Simulation summary

DFT (LDA) run on InAlSnGeO6 in R3 (remark: doubtful: it includes the strain energy of another functional's geometry) finished: energy of mixing from SnIn2GeO6 and SnAl2GeO6 in the R3 structure = -20.77 meV/atom